PbGe5C2 [#156] was studied in rev-vdW-DF2, where its V/N equals 18.9 A^3/atom. GeSi3O8 [#65] (biaxial ε∥ = +3%, (001) plane) was studied in DFT-PBE, where its computed Eg equals 3.43 eV. Li2Cr3TeO8 [#166] ((10-10)-plane biaxial strain: +2.25%, cell clamped out of plane) was studied in DFT-PBEsol, where its net magnetic moment μ equals 0.57 μB/atom. In2Ga2Se3Te [#8] was studied in PBE+D3(BJ), where its minimum distance from Se to its nearest neighbors equals 2.478 Å and its longest center-to-vertex distance in the Se coordination polyhedron equals 2.677 Å. Within DFT-PBE, W3ReFe8 [#156] (remark: doubtful) is found to have a ρ_calc of 13.54 g/cc, a ⟨dNN⟩ of 2.438 Å, a length of lattice vector a of 4.654 Å, a unit-cell parameter c of 7.746 Å and an average distance from the Re site to its 16 nearest neighbors of 2.770 Å. LuCu2Li [#225] was studied in revPBE, where its DOS within ~0.2 eV of EF equals 0.674 states/eV per atom and its Fermi-surface average of vF equals 5.443 10⁵ m/s. Within DFT-PBE, AlGaP2 [#115] (remark: without LO-TO splitting) is found to have an ω_max(Γ) of 423 1/cm. Within DFT-PBEsol, ReMoO6 [Pmm2] is found to have a formation enthalpy of -1.83 eV/atom. Within PBE+U, SrMn2Si2O8 [P1] is found to have a length of lattice vector a of 5.088 Å, a b lattice parameter of 5.138 Å and a unit-cell parameter c of 7.926 Å. Within DFT-PBE, HfVO4 [P21] (+3% biaxial strain in the (010) plane, other dimensions held) is found to have a net magnetic moment μ of 0.17 μB/atom. Within DFT-PBE, Ta3VO10 [Pm] (-1% uniaxial strain along [100]) is found to have a V/N of 13.7 A^3/atom. Within HSE06@PBE, InGa3Se2S2 [#156] is found to have a computed Eg of 1.48 eV. Hf2ZrGeO8 [#3] was studied in MACE-MPA-0 (machine-learned potential), where its formation enthalpy equals -3.13 eV/atom. Within DFT-PBEsol, ScInN2 [Pmm2] (-0.75% biaxial strain in the (001) plane) is found to have a conduction-band effective mass of 0.37 m_0. Within DFT-PBEsol, PbAl2HfO6 [I-42m] is found to have a ρ_calc of 8.608 g/cc, a ⟨dNN⟩ of 1.997 Å, a length of lattice vector a of 5.219 Å and a unit-cell parameter c of 7.586 Å. beta-Si3N4 [P63/m] (+2.4% biaxial strain in the (0001) plane, other dimensions held) was studied in DFT-PBEsol, where its lowest zone-center optical phonon frequency (negative if imaginary) equals 186.4 1/cm.